Simulation summary

- ZrFe2Si2 (I4/mmm, tetragonal), spin polarisation off: r2SCAN meta-GGA volume 13.6 Å³ per atom